CaSnI₄ [C2/m] | rev-vdW-DF2 | lowest optical phonon at the zone centre (negative if imaginary): 32.67 cm⁻¹